DFT results

bis(N,N'-diisopropylacetamidinato)magnesium adsorbed on α-cristobalite SiO2(101) with 4.9 single silanols per nm², molecularly adsorbed at 0.61 per nm² / r2SCAN+rVV10 (remark: at best metastable, as a reacted form is lower in r2SCAN+rVV10) / E_def(surface): 0.84 eV / adsorbate deformation energy: 0.88 eV / interaction energy between the deformed adsorbate and the deformed surface: -3.23 eV / non-local van der Waals contribution to the adsorption energy: -0.91 eV